Simulation summary

As measured, SiC (phase not stated) has a work function of 3.5 eV (effective Richardson value, thermionic emission). According to r2SCAN meta-GGA, the (10$\bar{1}$2) hexagonal silicon carbide surface (No. 186) (C (out of Si$_{2}$C) termination above Si, C (out of SiC), Si, C (out of SiC$_{2}$), C (out of SiC), half a layer of Si, Si, SiC, Si, 2 C, C (out of SiC), Si$_{2}$C, Si, Si, C, 2 C, SiC, 2 Si, Si and C) has a work function of 5.01 eV. According to r2SCAN meta-GGA, the (0001) μ-Nb$_{7}$Ni$_{6}$ surface (Nb termination above Nb and Nb) has a work function of 4.24 eV. At the r2SCAN meta-GGA level, the (10$\bar{1}$0) hexagonal holmium digallide surface (No. 191) (Ga termination above Ho) shows a work function of 4.84 eV. According to r2SCAN meta-GGA, the (111) rock salt scandium monosulfide surface (S termination above Sc) has a work function of 5.31 eV. At the r2SCAN meta-GGA level, the (001) tetragonal Nb$_{2}$RuB$_{2}$ surface (No. 128) (half a layer of Nb termination above Ru) shows a work function of 3.33 eV. At the r2SCAN meta-GGA level, the (110) α-strontium disilicide surface (half a layer of Sr termination above SrSi$_{2}$) shows a work function of 2.71 eV. At the r2SCAN meta-GGA level, the (021) orthorhombic Sc$_{3}$Te surface (No. 63) (Sc termination above ScTe) shows a work function of 3.33 eV. At the r2SCAN meta-GGA level, the (0001) rhombohedral V$_{2}$PdC surface (No. 166) (Pd termination above V) shows a work function of 4.23 eV. According to r2SCAN meta-GGA, the (100) surface of HfNiCuIn (F-43m) (ending in HfIn over NiCu) has a work function of 4.11 eV. According to r2SCAN meta-GGA, the (0001) hexagonal LaMgCu$_{2}$ surface (No. 194) (La termination above Cu) has a work function of 2.42 eV. At the r2SCAN meta-GGA level, a (001)-oriented surface of CePd2As2 (No. 139) (half a layer of Ce termination above As) shows a work function of 2.45 eV. According to r2SCAN meta-GGA, the (100) tetragonal Sc$_{5}$RuAl$_{4}$ surface (No. 123) (Al (out of RuAl$_{4}$) termination above 5 Sc) has a work function of 3.67 eV. According to r2SCAN meta-GGA, the (100) cubic Ca$_{6}$NbO$_{8}$ surface (No. 225) (Ca$_{2}$NbO$_{4}$ termination above O) has a work function of 2.36 eV. At the r2SCAN meta-GGA level, the (101) surface of Ba3CaZn2 (P4mm) (ending in Zn over BaCa) shows a work function of 3.02 eV. At the r2SCAN meta-GGA level, the (010) orthorhombic HfFeSi$_{2}$ surface (No. 71) (Si termination above Hf$_{2}$Fe$_{3}$) shows a work function of 4.77 eV. According to r2SCAN meta-GGA, the (001) orthorhombic ScFeSi surface (No. 62) (Sc termination above Si) has a work function of 3.55 eV. According to r2SCAN+rVV10, the (100) cubic La$_{3}$Te$_{4}$ surface (No. 220) (half a layer of Te termination above 2 La) has a work function of 2.93 eV. According to r2SCAN meta-GGA, the (010) orthorhombic Pd$_{5}$In$_{3}$ surface (No. 55) (half a layer of PdIn termination above Pd) has a work function of 4.42 eV. At the r2SCAN meta-GGA level, the (101) tetragonal BaAgInGe$_{2}$ surface (No. 119) (Ba termination above In) shows a work function of 1.98 eV. At the r2SCAN meta-GGA level, the (110) tetragonal Sc$_{2}$AuGa$_{2}$ surface (No. 127) (half a layer of Sc termination above Ga) shows a work function of 3.68 eV. At the r2SCAN meta-GGA level, the (010) surface of Cu2CdSnSe3S (Cm) (ending in Cu2Se2 over CdSnSeS) shows a work function of 5.56 eV. At the r2SCAN meta-GGA level, the (011) surface of ZnMnCrS4 (Imma) (ending in half a plane of Cr over Zn) shows a work function of 4.54 eV. When the (110) surface of TiC (Fm-3m) is measured, the work function is 3.7 eV ((110) face). At the r2SCAN meta-GGA level, the (110) surface of rock-salt TiC (Fm-3m) (ending in TiC over TiC) shows a work function of 3.94 eV. According to r2SCAN meta-GGA, the (110) tetragonal Ba$_{5}$Sr$_{4}$In$_{4}$ surface (No. 87) (Ba termination above In) has a work function of 2.32 eV.